## CoPtNiAl3 in C2/m
GGA-PBE results
electronic density of states near the Fermi level (within about 0.4 eV): 0.511 states/eV per atom
degree of spin polarisation around E_F: -7.00 %
maximum local spin moment: 0.451 μ_B

## MoAlB MAB phase in Cmcm, neutral Al vacancy, 30-atom cell
GGA-PBEsol results
electronic density of states near the Fermi level (within about 0.4 eV): 0.249 states/eV per atom

## Ag2Cr3S6Te in P-62m
WC results
electronic density of states near the Fermi level (within about 0.4 eV): 0.482 states/eV per atom
degree of spin polarisation around E_F: 69.09 %
maximum local spin moment: 0.666 μ_B

## MoRu7 in Cmm2, neutral vacancy on the Ru sublattice (site 4 of 4), simulation box of 32 atoms
GGA-PBE results
electronic density of states near the Fermi level (within about 0.4 eV): 0.934 states/eV per atom

## Pa3Sb4 in I-43d, Zr substituting for Pa, 8.33% Zr
GGA-PBEsol results
electronic density of states near the Fermi level (within about 0.4 eV): 2.039 states/eV per atom

## B33 NiZr, Mn substituting for Ni, Mn doping level: 25%
TPSS results
electronic density of states near the Fermi level (within about 0.4 eV): 0.969 states/eV per atom

## FePtNi6 in Fm-3m
LDA results
electronic density of states near the Fermi level (within about 0.4 eV): 1.195 states/eV per atom
degree of spin polarisation around E_F: -54.33 %
maximum local spin moment: 2.977 μ_B

## Mg3Ni20B6 in Fm-3m, Pt substituting for Ni (14-fold site), 1 in 20
r²SCAN results
remark: doubtful
electronic density of states near the Fermi level (within about 0.4 eV): 0.677 states/eV per atom

## BC5Li in Amm2, neutral native B interstitial, simulation box of 28 atoms
GGA-PBEsol results
electronic density of states near the Fermi level (within about 0.4 eV): 0.091 states/eV per atom

## GaAlNAs in R3m
GGA-PBEsol results
electronic density of states near the Fermi level (within about 0.4 eV): 0.143 states/eV per atom

## beta-AuTi3, neutral vacancy on the Ti sublattice, simulation box of 32 atoms
GGA-PBEsol results
electronic density of states near the Fermi level (within about 0.4 eV): 1.160 states/eV per atom

## hP12-tungsten diboride, Al substituting for B (site 3 of 3), Al doping level: 12.5%
rSCAN results
electronic density of states near the Fermi level (within about 0.4 eV): 0.388 states/eV per atom

## C5Ta4Zr in R-3m, neutral vacancy on the C sublattice (site 3 of 3), simulation box of 40 atoms
r²SCAN results
electronic density of states near the Fermi level (within about 0.4 eV): 0.293 states/eV per atom

## MnO6Zn5 in P3m1
r²SCAN results
electronic density of states near the Fermi level (within about 0.4 eV): 0.042 states/eV per atom
degree of spin polarisation around E_F: 66.85 %
maximum local spin moment: 4.427 μ_B

## Ti4GaAl3 in Pmmm, Zr substituting for Ti, 1 in 16
GGA-PBE results
electronic density of states near the Fermi level (within about 0.4 eV): 0.849 states/eV per atom

## Bi2Cs in Fd-3m
GGA-PBE results
remark: doubtful
electronic density of states near the Fermi level (within about 0.4 eV): 0.450 states/eV per atom